Simulation summary

Compound	Space group	Functional	Computed electronic band gap [eV]	expt.
CaIn6Te10	C2	DFT-HSE06	1.70	-
CaSnS3	Pnma	DFT-HSE06	1.61	CaSnS3 (orthorhombic, Pnma): band gap = 1.72 eV (film)
LiCa2Rh2	Immm	DFT-r2SCAN	0.00	-
Cs3RbCu2F9	P-3m1	DFT-HSE06	0.87	-
K2YF6	P-62m	DFT-HSE06	0.00	-
LiMgIrO4	Imma	DFT-HSE06	1.95	-
YScS3	Pnma	DFT-HSE06	1.12	-
FrCl3	Pnma	DFT-HSE06	3.81	-
C16H16ClNO2S2	Pc	DFT-HSE06	2.94	-
SrAgCuSe2	C2/m	DFT-HSE06	1.29	-
ZnV2S4	Ima2	DFT-r2SCAN	0.44	-
Tl2Ag2NpSe4	C2/m	DFT-HSE06	1.50	-
Rb2PtH2	I4/mmm	DFT-HSE06	2.83	-
CuAsBrCl6	P1	r2SCAN+U+rVV10	1.00	-
Sc2Mg2Zn	Cmmm	DFT-r2SCAN	0.00	-
FrMo(SO4)2	P-3	DFT-HSE06	3.94	-
Sc2GaF9	P-3m1	GW (G0W0 from r2SCAN)	11.69	-
KZnPuBr6	P-31c	r2SCAN+U	1.93	-
CeScSe3	Cmcm	DFT-HSE06	0.79	-
Ca2CuRuO6	P2_1/c	DFT-HSE06	1.00	-
Ca2BN2	I4/mmm	DFT-HSE06	0.00	-
CrVI4	P-1	r2SCAN+U+rVV10	0.90	-
Ba6As3Br2Cl	P-3m1	DFT-HSE06	1.76	-
PdIr2O6	P321	DFT-HSE06	1.05	-